DFT results

With rVV10, we obtain for beta-FeSe (P4/nmm) (remark: doubtful) a density of states within about 0.2 eV of the Fermi level of 0.775 states/eV per atom, a mean Fermi velocity of 2.413 10⁵ m/s and a Poisson's ratio (Hill average) of 0.265.